r2SCAN molecular dynamics gives the recoil ejection of W from the surface of O/W(110) (2×1), θ = 0.5 ML, threefold-hollow adsorption (W launched straight out along the surface normal, E<sub>recoil</sub> = 14.23 eV, 10×W-W + 2×W-O bonds, 1.14 Å under the highest atom, A = 1.13 nm², T = 0 K, one run) a kinetic energy of the W along the normal (at 14.84 fs) of 12.11 eV, a kinetic energy of the W along the normal (at 27.92 fs) of 10.17 eV, a kinetic energy of the W along the normal (at 44.95 fs) of 8.68 eV, a kinetic energy of the W along the normal (at 62.92 fs) of 6.92 eV, a kinetic energy of the W along the normal (at 80.92 fs) of 5.25 eV and a kinetic energy of the W along the normal (at 104.92 fs) of 3.02 eV.